Simulation summary

Calculations on Ti3NbN4 (space group Pm-3m) with HSE06 hybrid DFT yield a DOS near EF (about ±0.4 eV) of 0.351 states/eV per atom.
Calculations on chlorine at the oxygen position (Cl(O)) in CuSO4 (copper sulfate) (space group P-42c) (1 in every 16 substituted) with mBEEF (remark: doubtful: it includes the strain energy of another functional's geometry) yield a ΔE_sub of 1.30 eV.
Calculations on Ti4Nb4Mo4CoCu3 (space group P-43m) with optB88-vdW (remark: doubtful: the smearing may have much effect on the result) yield a magnetic moment per atom of 0.04 Bohr magnetons per atom.
With r2SCAN meta-GGA, we obtain for a neutral silver-on-copper antisite defect (Ag(Cu)) (4-fold site) in Sr2AgCu3As4 (space group P-4m2) (30-atom host supercell) a mean outward NN displacement Δr around the defect of 0.123 Å and a largest atomic shift in the host crystal of 0.126 Å.
With DFT-LDA, we obtain for a neutral vacancy on the arsenic sublattice (V(As)) (site 3 of 3) in Ga6Al2As3Sb5 (space group Pm) (32-atom host supercell) a calculated HOMO-LUMO energy gap ΔEHL of 0.000 eV.
Calculations on Zn13Al2 (space group R-3m) with DFT-LDA yield a DOS near EF (about ±0.4 eV) of 0.298 states/eV per atom.
With mBEEF, we obtain for the Cd2HgTe3 (010) surface (space group Pmn21) (d_slab = 13.8 Å) (remark: doubtful: it includes the strain energy of another functional's geometry) an E_surf of 0.11 J/m².
Calculations on MgAgInS3 (space group Cm) with SCAN yield an average electron effective mass of 0.20 mₑ.
With vdW-DF2, we obtain for the (110) surface of Co2PtNi2Al5 (space group P4/mmm) (8.0 Å film) a work function Φ of 5.05 eV.
With HSE06 hybrid DFT, we obtain for TaNb4Fe (space group C2/m) a ΔHf of 0.07 eV/atom.
With GGA-PBEsol, we obtain for a neutral vacancy on the tin sublattice (V(Sn)) in La4SnSbSe2 (space group P2/m) (32-atom cell, chemical potentials of the pure elements) a formation energy E_f of 2.25 eV.
Calculations on Cs2TlCl5 (space group I4mm) with DFT-LDA yield a calculated E_gap of 2.35 eV.
With r2SCAN meta-GGA, we obtain for TaIrRh (space group P63/mmc) a DOS near EF (about ±0.2 eV) of 0.661 states/eV per atom.
With r2SCAN meta-GGA, we obtain for a neutral calcium-on-platinum antisite defect (Ca(Pt)) (site 2 of 3) in Ca2MnPt4Ga3 (space group P-4m2) (30-atom cell, chemical potentials of the pure elements) a formation energy E_f of 2.24 eV.
With HISS, we obtain for the VW (111) surface (space group Fd-3m) (d_slab = 14.1 Å) a DOS near EF (about ±0.2 eV) of 0.677 states/eV per atom.
Calculations on molybdenum at the manganese position (Mo(Mn)) in Ta2MnSe4 (space group P-1) (1 in every 4 substituted) with PBEsol+DMFT yield a max. long-lived d moment (PM state) of 4.015 μB and a maximum instantaneous local moment of a d shell of 4.097 μB.